First-principles data

orthorhombic Al4NP2As in Pmm2, +1% axial strain in the [001] direction by r2SCAN+D3(BJ)-ATM (remark: doubtful) → mean electronic relative permittivity 7.695, long-wavelength refractive index (mean over directions) 2.774
cubic PtSi2 in Fm-3m by optB86b-vdW → density of states within about 0.2 eV of the Fermi level 0.307 states/eV per atom
trigonal GaInAg2O4 in P-3m1 by r²SCAN (remark: without LO-TO splitting) → highest zone-center phonon frequency 670 cm-1
tetragonal Al2Co3W in P4/mmm by MS-PBEl → volume 11.8 Å³/atom
KLa2FeO6 in R-3 by r²SCAN → computed band gap 1.29 eV
rhombohedral Al6GaP4As3 in R3m, -2% (11-20) biaxial strain by GGA-PBEsol → energy relative to the unstrained cell 8.835 meV/atom, mean in-plane stress, positive in tension -3.338 GPa
Cs2PbCl3I in I4mm by DFT-LDA → computed band gap 2.36 eV
tetragonal V2W2Ge3Si5 in P4mm by HSEsol → density of states within about 0.4 eV of the Fermi level 0.253 states/eV per atom
monoclinic AuKRbAs in P2_1/m, -2.25% (010) biaxial strain by GGA-PBEsol (remark: doubtful) → static dielectric constant 13.0
rhombohedral BiRbSeTe in R3m by r2SCAN+rVV10 (remark: doubtful) → hole mass (harmonic mean over directions) 1.309 m_e
monoclinic GaAl2Au3Se6 in C2/m by HSE → computed band gap 1.44 eV
rhombohedral ditin trioxide in R-3, +2.4% (0001) biaxial strain, out-of-plane dimension fixed by DFT-LDA (remark: doubtful: it relaxed to a cell whose proportions differ from the given one's by over 8%) → lowest optical phonon at the zone centre (negative if imaginary) 107.3 cm⁻¹